Calculations on a hydroxyl's O at interstitial H (charge -1; with two electrons trapped on metals) in amorphous InGaZnO_x (In/Ga/Zn molar ratio 2/2/1) with HSE06 on r²SCAN geometries (remark: such values missed their lab check; a learned potential made the glass; some sites may ionize in a larger cell; some sites aren't minima in HSE06; some sites include a lasting rearrangement of the glass; most sites are probably less stable than at charge +1) yield a mean abs(C_Q) of ¹⁷O over 33 sites of 5.44 MHz, a minimum magnitude of the ¹⁷O quadrupolar coupling constant C_Q over 33 sites of 1.85 MHz, a largest absolute ¹⁷O quadrupole coupling constant C_Q among 33 sites of 7.29 MHz, a 1σ variation over 33 sites in the unsigned ¹⁷O NMR quadrupolar coupling C_Q of 1.11 MHz and an average absolute quadrupolar coupling constant C_Q of O-17, 5 sites bonded to 2 In of 6.01 MHz.
Calculations on the O atom (of those within 4 Å) whose 1s level changes most at an O vacancy (charge 0) in amorphous Ga-Zn oxide (Ga:Zn = 2:1) with HSE06 on r²SCAN geometries (remark: such values missed their lab check; a learned potential made the glass; some sites include a lasting rearrangement of the glass) yield a mean abs(C_Q) of ¹⁷O over 32 sites of 5.11 MHz, a minimum magnitude of the ¹⁷O quadrupolar coupling constant C_Q over 32 sites of 2.17 MHz, a largest absolute ¹⁷O quadrupole coupling constant C_Q among 32 sites of 7.18 MHz, a 1σ variation over 32 sites in the unsigned ¹⁷O NMR quadrupolar coupling C_Q of 1.11 MHz, a mean absolute nuclear quadrupole coupling constant C_Q of oxygen-17 across the 11 sites bonded to 2 gallium and 1 zinc neighbours of 5.49 MHz and an average absolute quadrupolar coupling constant C_Q of O-17, 13 sites bonded to 3 Ga of 5.39 MHz.
Calculations on the O atom (of those within 4 Å) whose 1s level changes most at interstitial H (charge -1) in amorphous In-Ga-O with In:Ga = 1:2 with DFT (r2SCAN) (remark: such values missed their lab check; a learned potential made the glass; some sites include a lasting rearrangement of the glass; most sites probably have a lower form) yield a mean abs(C_Q) of ¹⁷O over 32 sites of 4.34 MHz, a minimum magnitude of the ¹⁷O quadrupolar coupling constant C_Q over 32 sites of 1.69 MHz, a largest absolute ¹⁷O quadrupole coupling constant C_Q among 32 sites of 6.35 MHz, a 1σ variation over 32 sites in the unsigned ¹⁷O NMR quadrupolar coupling C_Q of 1.42 MHz, an average absolute quadrupolar coupling constant C_Q of O-17, 3 sites bonded to 3 Ga of 5.40 MHz and a mean absolute nuclear quadrupole coupling constant C_Q of oxygen-17 across the 6 sites bonded to 2 indium and 1 gallium neighbours of 5.00 MHz.
With DFT (r2SCAN), we obtain for the O atom (of those within 4 Å) whose 1s level changes most at interstitial H (charge -1) in amorphous InGaZnO_x (In/Ga/Zn molar ratio 1/2/1) (remark: such values missed their lab check; a learned potential made the glass; most sites include a lasting rearrangement of the glass; most sites probably have a lower form) a size of the quadrupole coupling C_Q of ¹⁷O, mean over the 4 sites where it's bonded to 1 In, 2 Ga and 1 Zn of 2.87 MHz and a size of the quadrupole coupling C_Q of ¹⁷O, mean over the 3 sites where it's bonded to 1 In, 1 Ga and 1 Zn of 4.90 MHz.
With HSE06 on r²SCAN geometries, we obtain for a hydroxyl's O at an O vacancy holding two H (charge +2) in amorphous Ga-Zn-O with Ga:Zn = 5:1 (remark: such values missed their lab check; a learned potential made the glass) a mean abs(C_Q) of ¹⁷O over 8 sites of 6.32 MHz, a minimum magnitude of the ¹⁷O quadrupolar coupling constant C_Q over 8 sites of 3.41 MHz, a largest absolute ¹⁷O quadrupole coupling constant C_Q among 8 sites of 8.30 MHz and a 1σ variation over 8 sites in the unsigned ¹⁷O NMR quadrupolar coupling C_Q of 1.46 MHz.
Calculations on the O atom (of those within 4 Å) whose 1s level changes most at an O vacancy (charge 0) in amorphous InGaZnO_x (In/Ga/Zn molar ratio 2/1/2) with DFT (r2SCAN) (remark: such values missed their lab check; a learned potential made the glass; some sites may ionize in a larger cell; some sites include a lasting rearrangement of the glass) yield a mean abs(C_Q) of ¹⁷O over 27 sites of 3.54 MHz, a minimum magnitude of the ¹⁷O quadrupolar coupling constant C_Q over 27 sites of 0.67 MHz, a largest absolute ¹⁷O quadrupole coupling constant C_Q among 27 sites of 5.44 MHz, a 1σ variation over 27 sites in the unsigned ¹⁷O NMR quadrupolar coupling C_Q of 1.29 MHz and a size of the quadrupole coupling C_Q of ¹⁷O, mean over the 5 sites where it's bonded to 2 In, 1 Ga and 1 Zn of 2.38 MHz.
With LAK on r²SCAN geometries, we obtain for a hydroxyl's O at interstitial H (charge +1) in amorphous Ga-Zn-O with Ga:Zn = 1:1 (remark: such values missed their lab check; a learned potential made the glass; some sites include a lasting rearrangement of the glass) a mean abs(C_Q) of ¹⁷O over 32 sites of 5.97 MHz, a minimum magnitude of the ¹⁷O quadrupolar coupling constant C_Q over 32 sites of 3.17 MHz, a largest absolute ¹⁷O quadrupole coupling constant C_Q among 32 sites of 7.13 MHz, a 1σ variation over 32 sites in the unsigned ¹⁷O NMR quadrupolar coupling C_Q of 0.99 MHz, an average absolute quadrupolar coupling constant C_Q of O-17, 6 sites bonded to 2 Ga of 6.79 MHz and a mean absolute nuclear quadrupole coupling constant C_Q of oxygen-17 across the 12 sites bonded to 1 gallium and 1 zinc neighbours of 6.27 MHz.
With HSE06 on r²SCAN geometries, we obtain for the O atom (of those within 4 Å) whose 1s level changes most at an O vacancy holding one H (charge +1) in amorphous InGaZnO_x (In/Ga/Zn molar ratio 3/2/1) (remark: such values missed their lab check; a learned potential made the glass; some sites include a lasting rearrangement of the glass) a mean absolute nuclear quadrupole coupling constant C_Q of oxygen-17 across the 5 sites bonded to 3 indium and 1 gallium neighbours of 2.54 MHz, a mean absolute nuclear quadrupole coupling constant C_Q of oxygen-17 across the 3 sites bonded to 1 indium and 2 gallium neighbours of 4.85 MHz and a size of the quadrupole coupling C_Q of ¹⁷O, mean over the 3 sites where it's bonded to 1 In, 2 Ga and 1 Zn of 2.25 MHz.
With LAK on r²SCAN geometries, we obtain for the O atom (of those within 4 Å) whose 1s level changes most at an O vacancy holding one H (charge +1) in amorphous In-Zn-O with In:Zn = 2:1 (remark: such values missed their lab check; a learned potential made the glass; some sites aren't minima in HSE06; some sites include a lasting rearrangement of the glass) a mean abs(C_Q) of ¹⁷O over 24 sites of 2.70 MHz, a minimum magnitude of the ¹⁷O quadrupolar coupling constant C_Q over 24 sites of 0.66 MHz, a largest absolute ¹⁷O quadrupole coupling constant C_Q among 24 sites of 4.92 MHz, a 1σ variation over 24 sites in the unsigned ¹⁷O NMR quadrupolar coupling C_Q of 1.20 MHz, an average absolute quadrupolar coupling constant C_Q of O-17, 6 sites bonded to 3 In of 4.10 MHz and a mean absolute nuclear quadrupole coupling constant C_Q of oxygen-17 across the 6 sites bonded to 3 indium and 1 zinc neighbours of 2.08 MHz.
Calculations on a hydroxyl's O at interstitial H (charge +1) in amorphous InGaZnO₄ with a low mass density of 5.53 g cm⁻³ with HSE06 on r²SCAN geometries (remark: such values missed their lab check; a learned potential made the glass; some sites aren't minima in HSE06; some sites include a lasting rearrangement of the glass) yield a mean abs(C_Q) of ¹⁷O over 37 sites of 6.04 MHz, a minimum magnitude of the ¹⁷O quadrupolar coupling constant C_Q over 37 sites of 3.24 MHz, a largest absolute ¹⁷O quadrupole coupling constant C_Q among 37 sites of 7.48 MHz, a 1σ variation over 37 sites in the unsigned ¹⁷O NMR quadrupolar coupling C_Q of 0.95 MHz, a mean absolute nuclear quadrupole coupling constant C_Q of oxygen-17 across the 7 sites bonded to 1 gallium and 2 zinc neighbours of 6.04 MHz and an average absolute quadrupolar coupling constant C_Q of O-17, 6 sites bonded to 2 In of 6.51 MHz.
Calculations on the O atom (of those within 4 Å) whose 1s level changes most at an O vacancy (charge 0) in amorphous InGaZnO_x (In/Ga/Zn molar ratio 4/2/3) with HSE06 on r²SCAN geometries (remark: such values missed their lab check; a learned potential made the glass; some sites may ionize in a larger cell; some sites include a lasting rearrangement of the glass) yield a mean abs(C_Q) of ¹⁷O over 23 sites of 3.43 MHz, a minimum magnitude of the ¹⁷O quadrupolar coupling constant C_Q over 23 sites of 1.83 MHz, a largest absolute ¹⁷O quadrupole coupling constant C_Q among 23 sites of 5.39 MHz, a 1σ variation over 23 sites in the unsigned ¹⁷O NMR quadrupolar coupling C_Q of 1.13 MHz, a size of the quadrupole coupling C_Q of ¹⁷O, mean over the 3 sites where it's bonded to 2 In, 1 Ga and 1 Zn of 2.19 MHz and a mean absolute nuclear quadrupole coupling constant C_Q of oxygen-17 across the 4 sites bonded to 3 indium and 1 zinc neighbours of 2.64 MHz.
Calculations on the O atom (of those within 4 Å) whose 1s level changes most at an O vacancy holding one H (charge +1) in amorphous In-Zn-O with In:Zn = 1:1 with HSE06 on r²SCAN geometries (remark: such values missed their lab check; a learned potential made the glass; some sites aren't minima in HSE06; some sites include a lasting rearrangement of the glass) yield a mean abs(C_Q) of ¹⁷O over 21 sites of 3.07 MHz, a minimum magnitude of the ¹⁷O quadrupolar coupling constant C_Q over 21 sites of 1.55 MHz, a largest absolute ¹⁷O quadrupole coupling constant C_Q among 21 sites of 5.63 MHz, a 1σ variation over 21 sites in the unsigned ¹⁷O NMR quadrupolar coupling C_Q of 1.06 MHz, a mean absolute nuclear quadrupole coupling constant C_Q of oxygen-17 across the 7 sites bonded to 2 indium and 2 zinc neighbours of 2.96 MHz and a mean absolute nuclear quadrupole coupling constant C_Q of oxygen-17 across the 7 sites bonded to 3 indium and 1 zinc neighbours of 2.65 MHz.
With DFT (r2SCAN), we obtain for a hydroxyl's O at an O vacancy holding two H (charge +2) in amorphous In-Zn oxide (In:Zn = 5:1) (remark: such values missed their lab check; a learned potential made the glass; some sites include a lasting rearrangement of the glass) a mean abs(C_Q) of ¹⁷O over 7 sites of 5.24 MHz, a minimum magnitude of the ¹⁷O quadrupolar coupling constant C_Q over 7 sites of 3.52 MHz, a largest absolute ¹⁷O quadrupole coupling constant C_Q among 7 sites of 6.18 MHz and a 1σ variation over 7 sites in the unsigned ¹⁷O NMR quadrupolar coupling C_Q of 1.12 MHz.
With LAK on r²SCAN geometries, we obtain for the O atom (of those within 4 Å) whose 1s level changes most at an O vacancy holding one H (charge -1; with two electrons trapped on metals) in amorphous In-Zn-O with In:Zn = 1:2 (remark: such values missed their lab check; a learned potential made the glass; most sites may ionize in a larger cell; some sites include a lasting rearrangement of the glass; most sites are probably less stable than at charge +1) a mean abs(C_Q) of ¹⁷O over 24 sites of 2.89 MHz, a minimum magnitude of the ¹⁷O quadrupolar coupling constant C_Q over 24 sites of 1.38 MHz, a largest absolute ¹⁷O quadrupole coupling constant C_Q among 24 sites of 5.01 MHz, a 1σ variation over 24 sites in the unsigned ¹⁷O NMR quadrupolar coupling C_Q of 1.09 MHz, a mean absolute nuclear quadrupole coupling constant C_Q of oxygen-17 across the 3 sites bonded to 2 indium and 1 zinc neighbours of 4.41 MHz and a mean absolute nuclear quadrupole coupling constant C_Q of oxygen-17 across the 7 sites bonded to 2 indium and 2 zinc neighbours of 2.43 MHz.